Computed values

r2SCAN+U+rVV10 predicts that monoclinic MnGa2I2Br6 (space group C2/m) has a NN Ga–Br separation of 2.30 angstrom, a NN Ga–I separation of 2.54 angstrom and a NN Mn–Br separation of 2.69 angstrom. r²SCAN gives orthorhombic Sr3Tl2Pb (space group Cmmm) a NN Sr–Tl separation of 3.46 angstrom and a NN Sr–Pb separation of 3.51 angstrom. r²SCAN predicts that monoclinic Sr2AgRhO6 (space group P2_1/c) has a NN Rh–O separation of 1.94 angstrom, a NN Ag–O separation of 2.18 angstrom and a NN Sr–O separation of 2.47 angstrom. r2SCAN+rVV10 gives monoclinic MgHSe (space group C2/m) a distance between nearest hydrogen atoms of 0.75 angstrom and a NN Mg–Se separation of 2.55 angstrom. r2SCAN+rVV10 predicts that monoclinic Sn5Se5S (space group C2/m) has a NN Sn–Se separation of 2.80 angstrom and a NN Sn–S separation of 2.85 angstrom. r2SCAN+U+rVV10 predicts that CsCeCo2Br8 (space group R-3) has a NN Co–Br separation of 2.34 angstrom, a NN Ce–Br separation of 2.92 angstrom and a NN Cs–Br separation of 3.86 angstrom. r²SCAN gives monoclinic Hf3CS3 (space group P2_1/m) a NN Hf–C separation of 2.27 angstrom and a NN Hf–S separation of 2.49 angstrom. r²SCAN predicts that YZrZn10 (space group Pmmm) has a distance between nearest zinc atoms of 2.50 angstrom, a NN Zr–Zn separation of 2.92 angstrom and a NN Y–Zn separation of 3.04 angstrom. r²SCAN gives hexagonal Ta4AlGeC2 (space group P-6m2) a NN Ta–C separation of 2.18 angstrom, a NN Ta–Ge separation of 2.69 angstrom and a NN Ta–Al separation of 2.85 angstrom. r2SCAN+rVV10 gives tetragonal GeBSe4 (space group I4_1/a) a NN B–Se separation of 2.08 angstrom and a NN Ge–Se separation of 2.36 angstrom. r²SCAN predicts that tetragonal YAu2Al4Si (space group P4/nmm) has a NN Au–Si separation of 2.42 angstrom, a NN Au–Al separation of 2.56 angstrom and a NN Y–Si separation of 3.20 angstrom. r²SCAN predicts that tetragonal MgHfCo2 (space group P4/mmm) has a NN Hf–Co separation of 2.67 angstrom and a NN Mg–Co separation of 2.67 angstrom. r²SCAN predicts that cubic Rb2PtUO6 (space group Fm-3m) has a NN Pt–O separation of 2.03 angstrom, a NN U–O separation of 2.09 angstrom and a NN Rb–O separation of 2.91 angstrom. r²SCAN gives CaAgSn2S4 (space group P2/m) a NN Sn–S separation of 2.78 angstrom, a NN Ca–S separation of 2.79 angstrom and a NN Ag–S separation of 2.83 angstrom. r²SCAN gives tetragonal ZrCuAl5 (space group P4/mmm) a NN Cu–Al separation of 2.48 angstrom, a distance between nearest aluminum atoms of 2.70 angstrom and a NN Zr–Al separation of 2.88 angstrom. r²SCAN predicts that tetragonal Co2Ge (space group P4/nmm) has a NN Co–Ge separation of 2.35 angstrom. r²SCAN predicts that monoclinic Hf2ZrFe4As4 (space group Pm) has a NN Fe–As separation of 2.44 angstrom, a NN Hf–As separation of 2.62 angstrom and a NN Zr–As separation of 2.74 angstrom. r²SCAN gives MgAg2Ge (space group P4/mmm) a distance between nearest silver atoms of 2.91 angstrom and a NN Mg–Ge separation of 2.91 angstrom. r²SCAN gives monoclinic Zr4Ti2C3Sb3 (space group C2/c) a NN Ti–C separation of 2.19 angstrom, a NN Zr–C separation of 2.31 angstrom and a NN Ti–Sb separation of 2.97 angstrom. r²SCAN gives Mn3Ni4Ge4 (space group Immm) a NN Ni–Ge separation of 2.29 angstrom and a NN Mn–Ge separation of 2.67 angstrom. r²SCAN predicts that Sc6Zn23Si (space group Fm-3m) has a distance between nearest zinc atoms of 2.51 angstrom and a NN Sc–Si separation of 2.61 angstrom. r²SCAN gives tetragonal Ti4Rh5Ga (space group P4/mmm) a NN Rh–Ga separation of 2.65 angstrom and a NN Ti–Rh separation of 2.65 angstrom. r²SCAN predicts that trigonal CsAsP2O8 (space group P-3) has a NN P–O separation of 1.48 angstrom, a NN As–O separation of 1.82 angstrom and a NN Cs–O separation of 3.10 angstrom. r2SCAN+rVV10 gives triclinic ScPSe3S (space group P-1) a NN P–S separation of 2.06 angstrom, a NN P–Se separation of 2.17 angstrom and a NN Sc–Se separation of 2.67 angstrom. r2SCAN+rVV10 predicts that orthorhombic BaNdAuSe2S (space group Cmcm) has a NN Au–S separation of 2.59 angstrom, a NN Au–Se separation of 2.61 angstrom, a NN Nd–S separation of 2.86 angstrom and a NN Ba–S separation of 3.14 angstrom. r²SCAN predicts that orthorhombic BaCa2Pd (space group Cmcm) has a NN Ca–Pd separation of 3.04 angstrom and a NN Ba–Pd separation of 3.23 angstrom. r²SCAN gives rhombohedral Cu2Cr3SbS8 (space group R-3m) a NN Cu–S separation of 2.27 angstrom, a NN Cr–S separation of 2.41 angstrom and a NN Sb–S separation of 2.53 angstrom. r²SCAN predicts that Sc3MnRh4 (space group P4/mmm) has a NN Mn–Rh separation of 2.70 angstrom and a NN Sc–Rh separation of 2.73 angstrom. r²SCAN gives CsRuAgH6 (space group Cm) a NN Ru–H separation of 1.63 angstrom, a NN Ag–H separation of 1.90 angstrom and a NN Cs–H separation of 2.90 angstrom. r2SCAN+rVV10 predicts that monoclinic C8H18N4O5 (space group C2) has a NN H–O separation of 0.98 angstrom, a NN H–N separation of 1.02 angstrom, a NN C–H separation of 1.09 angstrom, a NN C–O separation of 1.27 angstrom, a NN C–N separation of 1.31 angstrom and a NN O–N separation of 1.44 angstrom. r²SCAN gives trigonal Tl2Sn2Si2O7 (space group P-3m1) a NN Si–O separation of 1.63 angstrom, a NN Sn–O separation of 2.08 angstrom and a NN Tl–O separation of 2.99 angstrom. r2SCAN+rVV10 predicts that monoclinic AuSbBr4 (space group C2/c) has a NN Au–Br separation of 2.40 angstrom and a NN Sb–Br separation of 2.82 angstrom.